When O vacancy near the amorphous La2O3/amorphous SiO2 interface (distance from interface 1 into the amorphous SiO2: 6.0 Å) is calculated with HISS (remark: one site in one model; shallow levels aren't counted), the stable charge with the Fermi level at the VBM of amorphous La2O3 is 2 e and the stable charge with the Fermi level at the CBM of amorphous La2O3 is 0.00 e.